BeZn$_{3}$SSe$_{3}$ (Cm) by PET-OMat-S (machine-learned potential) (remark: without LO-TO splitting) → highest zone-center phonon frequency 473 cm-1
C$_{17}$H$_{10}$N$_{5}$O$_{8}$Te$_{4}$ (P$\bar{1}$) by HSE06+D3(BJ) (remark: doubtful: the cell isn't fully relaxed; without LO-TO splitting) → highest zone-center phonon frequency 3347 cm-1